Computed values

GeScSbTe$_4$ (R3m), +0.8% biaxial strain in the (0001) plane
functional: LDA
calculated band gap: 0.0 eV